First-principles data

Compound & Space group & System & Theory & Remark & Result \\
\hline
K$_{2}$LiAs & No. 160 & - & PET-MAD-S 1.6 (machine-learned potential) & - & volume 29.8 Å³ per atom \\
ordered Al$_{0.5}$Ga$_{1.5}$S$_{3}$ & No. 1 & - & r2SCAN & - & lowest optical phonon at the zone centre (negative if imaginary) 78.91 cm⁻¹ \\
CdSiPBi & No. 24 & - & HSE06 & - & calculated smallest direct gap 0.303 eV \\
PdPt3S4 & C2/m & - & PET-MAD-S 1.6 (machine-learned potential) & - & energy of formation -0.25 eV per atom \\
Nb$_{8}$V & No. 139 & - & PBEsol & - & volume 17.0 Å³ per atom \\
Cu2HgBrCl2I & P1 & +1.6% biaxial strain in the (001) plane, other dimensions held & GFN1-xTB (tight binding) & without LO-TO splitting & top optical phonon 240 cm⁻¹ \\
Li$_{3}$CaRu$_{2}$Ga$_{6}$ & No. 160 & - & optB88-vdW & - & density of states within about 0.4 eV of the Fermi level 0.433 states/eV per atom \\
Rb$_{2}$HOBr & No. 11 & - & PBEsol & - & calculated smallest direct gap 3.446 eV \\
Ba$_{2}$Zn$_{2}$AsSbF$_{2}$ & No. 99 & [100] axis strained uniaxially by -0.5% & PBE0-1/3 & - & calculated smallest direct gap 1.692 eV \\
CaBiO$_{2}$Cl & No. 63 & - & PBEsol & - & mean electron mass 0.69 electron masses \\
potassium hexafluorotantalate & No. 225 & - & SevenNet-l3i5 (machine-learned potential) & - & energy of formation -3.32 eV per atom \\
ordered MgS$_{0.2}$Se$_{0.8}$ & No. 71 & - & PET-OMAD-S (machine-learned potential) & without LO-TO splitting & top optical phonon 302 cm⁻¹ \\